Within DD-PBE0 on HSE06 geometries, a H–Al defect pair (Hᵢ–Al_Y) in cubic yttrium oxide (Ia-3, cubic) (charge 0, spin 1/2, on the Y site with 6 O at a mean 2.28 Å, about C1 symmetry, nucleus: O with 4 Y at 2.25 to 2.29 Å, 2.59 Å from the atom with the most spin) (remark: this charge is never the stable one) is found to have an isotropic ¹⁷O hyperfine coupling a of -11.9 MHz, an axial ¹⁷O hyperfine coupling b (A∥ = a + 2b) of -6.37 MHz, a quadrupole coupling eQVzz/h of ¹⁷O of -0.81 MHz and a net spin on the atom (in its Voronoi cell) of 0.036 electrons. Within r2SCAN+rVV10, a C atom (in C2H5Zn; bonded to 2 H, C and Zn) of reacted ZnEt2 (split into C2H5Zn (on Ru) and C2H5 (on Ru)) on Ru(0001)-p(2×2)-O (θ = 1/4, hcp sites) (0.57 nm⁻² coverage) (remark: other products may be lower) is found to have a bond length C-H of 1.09 Å, a bond length C-C of 1.53 Å, a bond length C-Zn of 1.95 Å and a height above the adsorbate-free surface's top heavy atom of 2.8 Å. Within HSE06 on r2SCAN geometries, an O atom (bonded to 2 Ga and 2 Zn; 3.00 Å from the defect) at interstitial H (charge -1; as H on metal; nearest metals Zn at 1.7 Å, Zn at 1.9 Å, Zn at 2.0 Å, Zn at 3.1 Å and Zn at 3.4 Å) in amorphous In-Ga-Zn oxide (In:Ga:Zn = 1:3:6) (remark: such values missed their lab check; a learned potential made the glass; usually not the lowest form at this charge; includes a lasting rearrangement of the glass) is found to have a quadrupole coupling C_Q of ¹⁷O of -2.29 MHz. Within r2SCAN+rVV10//rev-vdW-DF2, the reaction CCCHCC* → CCCCC* + H* on Al/Co-terminated CoAl(110) precovered with 3.3 I per nm² (0.91 nm² cell) (remark: not checked against measurements; the slab's lower magnetic state isn't used) is found to have a reaction energy (each species adsorbed separately) of 0.50 eV. Within DD-r2SCAN, a C–C defect pair (C_Si–C_O) in alpha-quartz silica (lowest-energy structure taken separately for each charge) (remark: not checked against measurements) is found to have a transition level above valence band (+2/+1) of 3.33 eV, a pressure coefficient of the transition level's height above the valence band (+2/+1) of 46 meV/GPa and a pressure coefficient of the transition level's depth below the conduction band (+2/+1) of 83 meV/GPa. The etch step (*Ge)(*GeH)2Ge• + Cl2(g) → (*Ge)(*GeH)2GeCl + Cl(g) (the dangling bond taking Cl from Cl2) on Ge(110) surface with each topmost Ge atom bonded to one H atom (1.36 nm² supercell) was studied in HSE06-D3(BJ)//r2SCAN+rVV10 (remark: not checked against measurements; without the halogen atom's spin-orbit coupling), where its adsorption energy before reaction (negative if bound) equals -0.24 eV. An Y–Ca defect pair (Y_Al–Ca_Al) in α-alumina (R-3c, rhombohedral) (charge state -1) was studied in r2SCAN meta-GGA (remark: such values missed their lab check), where its initial-state O 1s binding-energy shift from the perfect crystal (one atom 1.2 Å from the defect's centre) equals -1.30 eV, its initial-state O 1s binding-energy shift from the perfect crystal (one atom 2.0 Å from the defect's centre) equals -0.85 eV, its initial-state O 1s binding-energy shift from the perfect crystal (one atom 2.1 Å from the defect's centre) equals -0.79 eV, its initial-state O 1s binding-energy shift from the perfect crystal (one atom 2.6 Å from the defect's centre) equals -0.66 eV, its initial-state O 1s binding-energy shift from the perfect crystal (mean over 2 atoms 2.9 Å from the defect's centre, the lower in value of 2 sorts there) equals -1.17 eV and its initial-state O 1s binding-energy shift from the perfect crystal (one atom 2.9 Å from the defect's centre, the higher in value of 2 sorts there) equals -0.72 eV. Within transition-state theory on r2SCAN+rVV10, the reaction S-S + CH3OH → S-OCH3 + H-S of one molecule with one S-S bond in GeS₂ (amorphous) (single bond picked as typical, 2.05 Å, attacked S with S/Ge neighbour counts 1/1, leaving S with S/Ge counts 1/1, angle 93° to the bond) (remark: not checked against measurements; a learned potential made the glass; may be several orders of magnitude too high; the highest of 2 saddles; no tunnelling or back reaction) is found to have a log10 of the rate constant in s⁻¹ (once the molecule is beside the bond, 25 °C) of -27.3 and a log10 of the rate per bond in s⁻¹ (in equilibrium with the gas at 1 bar, 25 °C) of -31.3. Within r2SCAN+rVV10//rev-vdW-DF2, the reaction CHCOH* → CHCO* + H* on Al/Ru-terminated RuAl(110) (remark: not checked against measurements; the slab's lower magnetic state isn't used) is found to have a reaction energy (each species adsorbed separately) of -0.50 eV. Within r2SCAN meta-GGA, Ca at the Al position (Ca_Al) in Al7 B1 N8 (Cm, monoclinic) (ordered alloy, Wyckoff position 4b, coordinated by 4 N at an average distance of 1.90 Å) (remark: this charge state isn't settled) is found to have a distance from the Ca atom to its nearest neighbour, N (charge +2) of 2.18 Å, a displacement of the Ca atom from the lattice site (charge +2) of 0.91 Å, a distance from the Ca atom to its nearest neighbour, N (charge 0) of 2.15 Å, a displacement of the Ca atom from the lattice site (charge 0) of 0.16 Å, a distance from the Ca atom to its nearest neighbour, N (charge -1) of 2.17 Å and a displacement of the Ca atom from the lattice site (charge -1) of 0.06 Å. Within r2SCAN meta-GGA, Ni at the [001] Σ13 (320) symmetric tilt grain boundary in fcc Cu (solute at the most compressed Cu site of the GB, 1 atom per 0.69 nm²) (remark: this method missed its lab check) is found to have a segregation energy from a substitutional site in bulk Cu (negative if bound) of 0.08 eV. Zr on Ga's site next to a vacancy of Ga in β-Ga2O3 (C2/m) (on the Ga site with 4 O neighbours at a mean 1.84 Å and the Ga site with 4 O neighbours at a mean 1.84 Å, net spin 2 μB at charge +2 and 1 μB at charge +1) was studied in r2SCAN meta-GGA (remark: the same atoms are lower as another defect; one charge is never the lowest (negative U); the spin is unsure; the pair isn't bound at some charges; such energies were too low in their lab check), where its vertical emission energy if radiative (electron capture at charge +2) equals 0.51 eV. the transition state of the gas-phase oxygen transfer NbCp(CO)3 + N2O → NbOCp(CO)3 + N2 (singlet PES) was studied in ωB97X-D3(BJ), where its magnitude of the imaginary frequency equals 478 cm-1, its Nb-N distance (shorter additional bond between the two reactants) equals 2.23 Å, its Nb-N Mayer bond order (shorter additional bond between the two reactants) equals 0.63, its Nb-N distance (longer additional bond between the two reactants) equals 2.56 Å, its Nb-N Mayer bond order (longer additional bond between the two reactants) equals 0.18 and its total Hirshfeld charge on the first reactant's atoms equals 0.66 e. Within CCSD(T)//ωB97X-D3(BJ), the gas-phase dissociation PH2(NiPr2) → PH(NiPr2) + H (remark: not checked against measurements) is found to have a bond dissociation energy at 0 K of 3.07 eV. Within r2SCAN+rVV10, an O vacancy near the interface of Al-doped HfO2/SiO2 on Si(001) (0.8 Å into the amorphous SiO2 from interface 2, the first interface of SiO2 with HfO2, total charge 0, reaction: Si-Si + HF → Si-F + H-Si) (remark: one path at one site in one model; may include a change elsewhere in the stack; not checked against measurements) is found to have a forward barrier of 0.78 eV, a reverse barrier of 2.25 eV and a reaction energy (final less initial state) of -1.46 eV. The reaction La-O + HBr → La-Br + H-O of one molecule with one La-O bond in LaAlO₃ (amorphous) (site: one bond selected for low TS energy, length: 2.45 Å, attacked La neighbours: 7 O, leaving O neighbours: 1 Al + 2 La, angles to the bond at O: 96°, 122°) was studied in r2SCAN+rVV10 (remark: this method missed its lab check on reaction energies; a learned potential made the glass; other bonds change too; the search is unsure in glasses with a metal; the molecule falls apart with no barrier; the attacked bond doesn't fully break; includes a lasting rearrangement of the glass), where its reaction energy (from the free gas and the empty glass, negative if favourable) equals -0.99 eV. Within RPBE ΔSCF on r2SCAN+rVV10 geometries, a W atom (in F4W; bonded to 4 F, and to W of the surface) of the adsorbed product of the step WF5* → WF4* + F* (earlier: WF6 dissociates at its bond to F) on pristine W(110) (0.88 nm⁻² coverage) (remark: not checked against measurements; the product may have lower forms; less sure for a transition metal in a compound) is found to have a core-level W 4f7/2 binding-energy shift (relative to W bonded to 6 F in gaseous WF6, after adding the adsorbate-free surface's work function) of -7.68 eV. platinum at the Σ17 (530)[001] symmetric tilt boundary of bcc Mo (solute coverage of one atom per 0.87 nm²) was studied in GGA-PBEsol (remark: the same calculation in r2SCAN missed its lab check), where its segregation energy from a substitutional site in bulk Mo (negative if bound) (most stable site) equals -1.28 eV. HNMe2 adsorbed on GaAs(100)-(2×2), ending in As-S pairs (adsorbed as the whole molecule, 0.78 per square nanometre) was studied in r2SCAN+rVV10, where its shortest bond from adsorbate N to surface As equals 2.17 Å, its shortest hydrogen bond (N-H···S, from the adsorbate's H to the acceptor) equals 2.67 Å, its largest change in C-N bond length on adsorption equals 0.021 Å and its largest change in C-H bond length on adsorption equals -0.011 Å. Within r2SCAN meta-GGA, polar orthorhombic (Pca21) Hf₀.₅Zr₀.₅O₂ with Ti on 12.5% of the cation sites (epitaxially strained to the (001) plane of the polar phase at -2% biaxial strain, in its own lowest-energy orientation, single Hf₁₄Zr₁₄Ti₄O₆₄ SQS) (remark: not checked against measurements) is found to have a theoretical band gap (counting any defect levels) of 3.36 eV. Within r2SCAN+rVV10, the reaction P-O + CH3OH → P-OCH3 + H-O of one molecule with one P-O bond in borophosphosilicate glass with a 3:2:14 molar ratio of boron to phosphorus to silicon (model composition Si₂₈B₆P₄O₇₅) (at the saddle point for cleavage of one representative 1.57 Å bond between the attacked P, bound to 4 O, and the leaving O, bridging 1 P and 1 Si at 163°) (remark: the glass is a bond-switching model; other bonds change too; the highest of 2 saddles; the H passes by way of another atom; a higher saddle may lie on the way) is found to have a Bader charge of the attacked P of 3.74 e, a Bader charge of the leaving O of -1.53 e, a Bader charge of the molecule's O of -1.36 e and a Bader charge of the transferred H of 0.68 e. Within RPBE on rescaled rev-vdW-DF2 geometries, inward diffusion of P at the Si-terminated ZrSi2(021) surface (axes c < a < b, 1.6 P atoms/nm², from its most stable site on the surface to that up to 2.58 Å deep) (remark: not checked against measurements; the saddle leads to a state with a displaced host atom) is found to have an overall barrier (without zero-point energy) of 3.97 eV. Within HSE06 hybrid DFT, an O vacancy with added H near the interface of orthorhombic Hf0.5Zr0.5O2(100) on amorphous SiO2 (1.9 Å into the amorphous SiO2 from interface 1) (remark: one site in one model) is found to have a net spin moment (charge state 0) of 1 μB, a length of the H atom's shortest bond, to Si (charge state 0) of 1.478 Å, an intrinsic atomic orbital (IAO) charge of the H atom (charge state 0) of -0.09 e and a largest Hirshfeld spin of one atom, on Si (charge state 0) of 0.45 μB. gaseous Cu(Me-amd)2 (name: bis(N,N'-dimethylacetamidinato)copper) was studied in PBE0-D3(BJ)//ωB97X-D3(BJ) (remark: not checked against measurements), where its vertical ionization energy equals 6.68 eV and its anion vertical detachment energy (the anion is rearranged) equals 2.65 eV. An O vacancy (charge 0; 6.2 Å into the amorphous SiO2 from the interface; nearest its centre are Si at 1.4 Å, Si at 1.4 Å and O at 2.3 Å) in a stack of layer of (001)-oriented m-HfO₂ with an amorphous SiO₂ underlayer was studied in PBEsol on HSE06 geometries (remark: atoms' shifts narrowly missed their lab check; one small model of the interface), where its initial-state Si 2p binding-energy shift caused by the defect (mean over 2 atoms 1.4 Å from the defect's centre) equals -0.19 eV, its initial-state O 1s binding-energy shift caused by the defect (one atom 2.3 Å from the defect's centre) equals 0.11 eV, its initial-state O 1s binding-energy shift caused by the defect (mean over 2 atoms 2.4 Å from the defect's centre) equals 0.07 eV, its initial-state O 1s binding-energy shift caused by the defect (one atom 2.5 Å from the defect's centre) equals 0.05 eV, its initial-state O 1s binding-energy shift caused by the defect (mean over 2 atoms 2.6 Å from the defect's centre) equals -0.07 eV and its initial-state Si 2p binding-energy shift caused by the defect (one atom 3.3 Å from the defect's centre, the lower in value of 2 sorts there) equals -0.09 eV. Within PBEsol on HSE06 geometries, Al on Hf's site next to a vacancy of O in HfO2 (Pca21) (charge 0, spin 1/2, on the O site with 4 Hf at a mean 2.18 Å, about C1 symmetry, nucleus: Hf with 6 O at 2.03 to 2.25 Å, 3.42 Å from the atom with the most spin) (remark: hardly checked against measurements for such a metal; the electron may be partly the host's own; the orbital term is left out, and may be large; the isotropic part lacks core polarization) is found to have an isotropic ¹⁷⁷Hf hyperfine coupling a of 29.2 MHz and an axial ¹⁷⁷Hf hyperfine coupling b (A∥ = a + 2b) of 7.28 MHz. A C atom (in C5HF6O2; bonded to H and 2 C) of reacted hexafluoroacetylacetone (enol) (split into C5HF6O2 (on Sn) and H (on O)) on clean rutile SnO₂(110) surface (0.78 nm⁻² coverage) was studied in r2SCAN ΔSCF on r2SCAN+rVV10 geometries (remark: not checked against measurements; other products may be lower), where its core-level C 1s binding-energy shift (relative to C bonded to H and 2 C in gaseous Hhfac) equals -1.07 eV, its initial-state part of the C 1s shift (relative to C bonded to H and 2 C in gaseous Hhfac) equals 0.31 eV and its final-state (screening) part of the C 1s shift (relative to C bonded to H and 2 C in gaseous Hhfac) equals -1.38 eV. Within r2SCAN meta-GGA, an O atom (bonded to 4 In; 3.31 Å from the defect) at interstitial H (charge -1; as a hydroxyl; nearest metals In at 2.4 Å, In at 2.5 Å, In at 2.7 Å, In at 2.9 Å and Ga at 3.2 Å) in amorphous In-Ga-Zn-O (In:Ga:Zn = 10:1:1) (remark: not checked against measurements; a learned potential made the glass; it may ionize in a larger cell; metals trap two of the electrons, and in HSE06 such forms are almost never as stable as charge +1; includes a lasting rearrangement of the glass; without the cell's charged background, about 0.2 eV higher per unit of positive charge; with the core hole its sign may differ) is found to have an initial-state O 1s binding-energy shift (relative to its element's mean in the defect-free film) of -0.40 eV and an initial-state O 1s binding-energy shift (relative to the same atom without the defect) of 0.01 eV. Within HSE06 on r2SCAN geometries, a Zn atom (bonded to 4 O; 3.48 Å from the defect) at an O vacancy with one H 2.6 Å away (charge -1; as H on metal; the missing O was bonded to 4 Zn; the metals nearest to the vacant site are Zn at 1.5 Å, Zn at 1.6 Å, Zn at 1.8 Å, Zn at 2.1 Å and Zn at 3.5 Å) in amorphous Ga-Zn oxide (Ga:Zn = 1:2) (remark: such values missed their lab check; a learned potential made the glass; metals trap two of the electrons, and in HSE06 such forms are almost never as stable as charge +1) is found to have a quadrupole coupling C_Q of ⁶⁷Zn of 28.4 MHz. a Si dangling bond (backed by three N) with Sb in place of the Si near the interface of Si3N4 on the polar faces of GaN (1.0 Å into the amorphous Si3N4 from interface 2, the N face, (000-1), of GaN against Si3N4) was studied in TASK (remark: one site in one model; one charge is only metastable; the glass itself may hold the carrier; the same calculation in HSE06 missed its lab check), where its transition level above valence band of GaN (0/-1) equals 3.97 eV, its transition level above valence band of GaN (0/-2) equals 3.88 eV and its transition level above valence band of GaN (-1/-2) equals 3.79 eV. Within HSE06 on r2SCAN geometries, an O atom (bonded to 1 Ga and 2 Zn; 3.41 Å from the defect) at interstitial H (charge +1; as a hydroxyl; nearest metals Zn at 2.6 Å, In at 2.7 Å, In at 3.0 Å, In at 3.0 Å and In at 3.0 Å) in amorphous In-Ga-Zn-O (In:Ga:Zn = 2:1:1) (remark: such values missed their lab check; a learned potential made the glass; includes a lasting rearrangement of the glass) is found to have a quadrupole coupling C_Q of ¹⁷O of 5.40 MHz. Within B3LYP-D4/C-PCM, the fourth intermediate in the aqueous cleavage of the Si-N bond of Si(CH3)(NH2)2-NHSiH3 (a cluster model of SiCN) by two HF (3 further explicit waters, etchant at 1 mol/L, its parts already together, associative path; at this point: adduct) is found to have a Si-N distance (bond to the leaving group) of 1.993 Å.